crystal & symmetry & method & result \\
\hline
orthorhombic Ca3Ag5Al6 & Pmmn & r2SCAN & shortest Ag–Al bond length 2.66 angstrom; shortest Ca–Ag bond length 3.07 angstrom \\
V2O3(SeO3)2 & P21/c & r2SCAN & shortest V–O bond length 1.56 angstrom; shortest Se–O bond length 1.68 angstrom \\
Ag4SeS & Imma & r2SCAN & shortest Ag–S bond length 2.67 angstrom; shortest Ag–Se bond length 2.77 angstrom \\
monoclinic Tl2DyScS4 & P2/m & r2SCAN & shortest Sc–S bond length 2.62 angstrom; shortest Dy–S bond length 2.72 angstrom; shortest Tl–S bond length 3.18 angstrom \\